Calculated properties

[r2SCAN+rVV10//rev-vdW-DF2] CH₃CH₂CH_ad → CH₃CH₂C_ad + H_ad on PtSi (011) (Si-terminated, axes b < a < c) (remark: the same calculation in rev-vdW-DF2 missed its lab check): energy barrier for the surface reaction from the adsorbed initial state = 1.62 eV
[transition-state theory on ωB97M-V//r2SCAN+rVV10] a-Si₃N₄ with an areal density of 4.3 per nm² for NH₂ and 4.3 per nm² for NH, reaction Hthd → thd* + H* (by O-H scission, opening one of the surface's Si-N bonds; Hthd = 2,2,6,6-tetramethyl-3,5-heptanedione (enol)), 2.33 nm² cell, gas at 10 Pa (remark: r2SCAN+rVV10 missed its lab check on sticking probabilities; its edge-sharing tetrahedra may be unusually reactive; one patch of a glass that a learned potential made; the slab has a lower form; with estimated vibrations): log10 of the first-order rate constant for reaction of the adsorbed species, in s⁻¹, at 250 °C = 6.8